DFT results

Q: What does MACE-MPA-0 (machine-learned potential) give for NaO2Br (C2/c) (cell parameters taken from NaO2Cl)?
A: The compression modulus is 31 GPa.

Task: estimate the N12 result for Ag3CuBr8 (R-3m).
Answer: E_f -0.08 eV atom⁻¹